{"formula": "amorphous Y0.53Hf0.47O1.73", "xc": "DFT-r2SCAN", "remark": "a learned potential made the glass", "static k value": 18.326}
{"formula": "amorphous Zr0.77Nb0.23O2.12", "xc": "DFT-r2SCAN", "remark": "a learned potential made the glass", "static k value": 22.823}
{"formula": "amorphous Si59Y35Ge6 oxide", "xc": "DFT-r2SCAN", "remark": "a learned potential made the glass", "static k value": 8.560}
{"formula": "amorphous Zr0.49Al0.4Ta0.11O1.86", "xc": "DFT-r2SCAN", "remark": "a learned potential made the glass", "static k value": 16.756}
{"formula": "amorphous Si0.67La0.27Ba0.06O1.81", "xc": "DFT-r2SCAN", "remark": "a learned potential made the glass", "static k value": 9.838}
{"formula": "amorphous Si90Y10 oxynitride with 63% N", "xc": "DFT-r2SCAN", "remark": "a learned potential made the glass", "static k value": 7.755}
{"formula": "amorphous Ge30Si11Te51S8", "xc": "DFT-r2SCAN", "remark": "a learned potential made the glass", "static k value": 18.982}
{"formula": "amorphous Hf0.59Zr0.21Y0.2O1.9", "xc": "DFT-r2SCAN", "remark": "a learned potential made the glass", "static k value": 19.524}
{"formula": "amorphous silicon lanthanum aluminum oxynitride (La/(Si+La+Al) = 0.25, Al/(Si+La+Al) = 0.17, N/(N+O) = 0.45)", "xc": "DFT-r2SCAN", "remark": "a learned potential made the glass", "static k value": 13.320}
{"formula": "amorphous Sn45Al28In27 oxide", "xc": "DFT-r2SCAN", "remark": "a learned potential made the glass", "static k value": 12.915}
{"formula": "amorphous S0.56Ge0.28Se0.16", "xc": "DFT-r2SCAN", "remark": "a learned potential made the glass", "static k value": 5.778}
{"formula": "amorphous Zn62Ga38 oxide", "xc": "DFT-r2SCAN", "remark": "a learned potential made the glass", "static k value": 12.368}
{"formula": "amorphous Sn0.75In0.14W0.11O2.04", "xc": "DFT-r2SCAN", "remark": "a learned potential made the glass", "static k value": 15.553}
{"formula": "amorphous silicon zirconium boron oxynitride (Zr/(Si+Zr+B) = 0.18, B/(Si+Zr+B) = 0.12, N/(N+O) = 0.68)", "xc": "DFT-r2SCAN", "remark": "a learned potential made the glass", "static k value": 9.651}
{"formula": "amorphous Si59Al26Mg15 oxide", "xc": "DFT-r2SCAN", "remark": "a learned potential made the glass", "static k value": 5.927}
{"formula": "amorphous La0.71Ti0.15Y0.14O1.58", "xc": "DFT-r2SCAN", "remark": "a learned potential made the glass", "static k value": 23.246}